{"compound": "reaction RuO(chd)* → Ru(chd)* + O* on Ru(10-11)", "system": "chd: 1,3-cyclohexadiene", "method": "r²SCAN+rVV10//rev-vdW-DF2", "remark": "the same calculation in rev-vdW-DF2 missed its lab check", "Ea from the adsorbed reactant [eV]": 0.47}
{"compound": "elementary step cyclo[CH(SiI2)CHCHCHCH]_ads → cyclo[CH(SiI)CHCHCHCH]_ads + I_ads at the Si-terminated TaSi2(10-12) surface", "method": "r²SCAN+rVV10//rev-vdW-DF2", "remark": "the same calculation in rev-vdW-DF2 missed its lab check; the surface itself rearranges", "Ea from the adsorbed reactant [eV]": 0.15}
{"compound": "BCl3(a) → BCl2(a) + Cl(a) on the Ni(111) facet", "method": "r²SCAN+rVV10//rev-vdW-DF2", "remark": "the same calculation in rev-vdW-DF2 missed its lab check", "Ea from the adsorbed reactant [eV]": 0.05, "TS energy vs. gas-phase reactant [eV]": -1.49}
{"compound": "CH3CH2CH3* → CH3CH2CH2* + H* on the Al-terminated Al3Ti(110) surface", "method": "rev-vdW-DF2", "remark": "this method missed its lab check", "Ea from the adsorbed reactant [eV]": 1.65, "TS energy vs. gas-phase reactant [eV]": 1.37}
{"compound": "CHNH2* → CHNH* + H* on the Si-terminated tetragonal MoSi2(112) surface", "method": "r²SCAN+rVV10//rev-vdW-DF2", "remark": "the same calculation in rev-vdW-DF2 missed its lab check; the surface itself rearranges", "Ea from the adsorbed reactant [eV]": 1.02}
{"compound": "*AlCl4 → *AlCl3 + *Cl on theta-CuAl2(001) (Al-terminated)", "method": "rev-vdW-DF2", "remark": "this method missed its lab check", "Ea from the adsorbed reactant [eV]": 0.20}
{"compound": "SiBrI3* → SiBrI2* + I* on the Si-terminated Mo3Si(110) surface", "method": "RPBE//rev-vdW-DF2", "remark": "the barrier may be too low, as DFT didn't follow the whole path; it probably has a faster way to split", "Ea from the adsorbed reactant [eV]": 0.21, "TS energy vs. gas-phase reactant [eV]": -0.67}
{"compound": "dissociation of HCHO* into CH2* and O* on the Si-terminated CoSi2(111) surface precovered with 16.1 Si atoms/nm²", "system": "periodic surface cell of 1.12 square nanometres", "method": "r²SCAN+rVV10//rev-vdW-DF2", "remark": "the same calculation in rev-vdW-DF2 missed its lab check on clean surfaces' barriers", "Ea from the adsorbed reactant [eV]": 1.28, "Ea of the reverse step, with the products adsorbed apart as the reference [eV]": 1.05, "TS energy vs. gas-phase reactant [eV]": -0.49, "ΔEa,app (covered − clean), with gas-phase reference states [eV]": 0.46}
{"compound": "bond cleavage in Mo(NH3)(CO)* yielding Mo(NH2)(CO)* and H* on the Mo/N-terminated (001) facet of β-phase Mo2N", "method": "RPBE//rev-vdW-DF2", "Ea from the adsorbed reactant [eV]": 1.29}
{"compound": "splitting of adsorbed C2 into 2 adsorbed carbon atoms on the (111) surface of molybdenum", "method": "r²SCAN+rVV10//rev-vdW-DF2", "remark": "the same calculation in rev-vdW-DF2 missed its lab check", "Ea from the adsorbed reactant [eV]": 2.10}
{"compound": "CH2C(N)N(ads) → CH2CN(ads) + N(ads) on NiSi(111) with mixed Ni/Si termination", "method": "r²SCAN+rVV10//rev-vdW-DF2", "remark": "the same calculation in rev-vdW-DF2 missed its lab check", "Ea from the adsorbed reactant [eV]": 1.47}
{"compound": "CH3CNHC(a) → CH3CNC(a) + H(a) on the Rh(111) facet", "method": "RPBE//rev-vdW-DF2", "Ea from the adsorbed reactant [eV]": 1.52}
{"compound": "c-[CCHCHCCHCH]* → CHCHCCHCHC* on W(110)", "method": "RPBE//rev-vdW-DF2", "Ea from the adsorbed reactant [eV]": 0.75}
{"compound": "C2H5(ads) → CH3(ads) + CH2(ads) on mixed-terminated (N/Ti) TiN(100)", "method": "optB88-vdW//rev-vdW-DF2", "remark": "the same calculation in rev-vdW-DF2 missed its lab check", "Ea from the adsorbed reactant [eV]": 2.42}
{"compound": "CHNC(ads) → CH(ads) + CN(ads) on mixed-terminated (Co/Si) CoSi(100)", "method": "r²SCAN+rVV10//rev-vdW-DF2", "remark": "the same calculation in rev-vdW-DF2 missed its lab check; the slab's lower magnetic state isn't used", "Ea from the adsorbed reactant [eV]": 1.00}
{"compound": "CH3N(C)CHCH2(ads) → CH3N(C)CHCH(ads) + H(ads) on CoAl(110) with mixed Al/Co termination", "method": "optB88-vdW//rev-vdW-DF2", "remark": "the same calculation in rev-vdW-DF2 missed its lab check; the program warned about an electronic state", "Ea from the adsorbed reactant [eV]": 0.78}
{"compound": "the reaction CCCCC* → CCC* + C2* on Al-terminated γ-TiAl(110)", "method": "rev-vdW-DF2", "remark": "this method missed its lab check; the saddle has no imaginary mode on a rigid slab; the barrier may be too low, as DFT didn't follow the whole path", "Ea from the adsorbed reactant [eV]": 1.32}
{"compound": "forward step Al(N(CH3)3)* → Al* + N(CH3)3* on the mixed Al/Ni-terminated NiAl(110) surface", "method": "optB88-vdW//rev-vdW-DF2", "remark": "the same calculation in rev-vdW-DF2 missed its lab check", "Ea from the adsorbed reactant [eV]": 0.91}
{"compound": "CH2CCH2* → CH2C* + CH2* over Ni-terminated δ-Ni2Si (100) (b < a < c)", "method": "optB88-vdW//rev-vdW-DF2", "remark": "the same calculation in rev-vdW-DF2 missed its lab check", "Ea from the adsorbed reactant [eV]": 0.95, "TS energy vs. gas-phase reactant [eV]": -0.67}
{"compound": "reaction Ti(N(CH3)2)4* → Ti(N(CH3)2)3* + N(CH3)2* on Si-terminated C54-TiSi2(111) precovered with 17.6 Ti per nm²", "system": "periodic surface cell of 1.82 square nanometres", "method": "optB88-vdW//rev-vdW-DF2", "remark": "the same calculation in rev-vdW-DF2 missed its lab check on clean surfaces' barriers; the program warned about an electronic state; the barrier may be too high, as the path starts above the reactants' lowest state", "Ea from the adsorbed reactant [eV]": 0.38}
{"compound": "reaction C2H4* → 2 CH2* on Si-terminated MnP-type RhSi(011) (axes b < a < c)", "method": "RPBE//rev-vdW-DF2", "Ea from the adsorbed reactant [eV]": 1.93, "TS energy vs. gas-phase reactant [eV]": 1.40}
{"compound": "the reaction SiHOH* → OH* + SiH* on Si-terminated tetragonal WSi2(112)", "method": "RPBE//rev-vdW-DF2", "Ea from the adsorbed reactant [eV]": 0.41}
{"compound": "hydrogen transfer from adsorbed Ta(NH)F3 to the N-terminated ε-TaN(10-11) surface to form adsorbed TaNF3", "method": "r²SCAN+rVV10//rev-vdW-DF2", "remark": "the same calculation in rev-vdW-DF2 missed its lab check", "Ea from the adsorbed reactant [eV]": 0.92}
{"compound": "the reaction CH2C(O)CHC(O)O* → CH2C(CH)O* + CO2* on Cu(111)", "method": "r²SCAN+rVV10//rev-vdW-DF2", "remark": "the same calculation in rev-vdW-DF2 missed its lab check", "Ea from the adsorbed reactant [eV]": 1.25}